[r2SCAN+U] NiGe2O5 (P63/mmc) (remark: the magnetic order is undecided): magnetization M = 0.25 μ_B/atom
[r²SCAN] Sr2FeAuS4 (C2/c): site magnetic moment (max.) = 3.37 μB, Js = 0.00 T, energy gain of the FM state over the most stable alternative spin configuration = -286 meV per magnetic atom
[r2SCAN+rVV10] Y₂MnBBi (C2/m): volume = 21.1 Å³ per atom
[r²SCAN] K₃CS₃Cl (R3̄c): shear modulus μ = 8 GPa, elastic modulus (E) = 20 GPa